Calculated properties

We ran PET-OMat-S (machine-learned potential) on FeGa2Te4 (P-42m) (remark: not the ground state) and found that its average volume per atom is 31 Å³/atom.
When Sr2AgAuO4 (C2/m) (under biaxial strain of +1% in the (100) plane, other dimensions fixed) is calculated with DD-RSH-CAM, the computed minimum direct band gap is 2.468 eV.
We ran EAM (force field) on Ta5W3 (Cmmm) (remark: without LO-TO splitting) and found that its ω_max(Γ) is 193 1/cm.
We ran B3LYP on In4NP2As (Pmm2) and found that its computed minimum direct band gap is 0.611 eV.
When RbHS (Cmc21) (at 3 GPa) is calculated with DFT-r2SCAN, the static ε_r is 6.
When Pd5Pt (P4/mmm) is calculated with DFT-HSE06 (remark: doubtful: it relaxed to a cell whose proportions differ from the given one's by over 8%; without LO-TO splitting), the ω_max(Γ) is 222 1/cm.
We ran DFT-r2SCAN on ZnNbF6 (P312) (15 GPa) and found that its density of electronic states g(E) within roughly 0.2 eV on either side of the Fermi level is 1.199 states/eV per atom.
We ran LDA+SOC on AgAl7 (P4/mmm) (remark: doubtful) and found that its density of electronic states g(E) within roughly 0.2 eV on either side of the Fermi level is 0.383 states/eV per atom.
We ran PET-MAD-S 1.6 (machine-learned potential) on Cd3Te2Cl2 (I213) and found that its compression modulus is 14 GPa.
When NbIrGa (P-62m) is calculated with SG4, the formation enthalpy is -0.6 eV per atom.
When hexagonal Sb2Te (uniaxially strained by -1.6% along [1-100]) is calculated with TM, the density of electronic states g(E) within roughly 0.2 eV on either side of the Fermi level is 0.082 states/eV per atom.
When Ca3Sn2PbTe6 (C2/m) (biaxial ε_∥ = -0.5%, (001) plane) is calculated with PET-OMAD-S (machine-learned potential), the frequency of the lowest Γ-point optical mode (negative values denote imaginary frequencies) is 25.83 1/cm.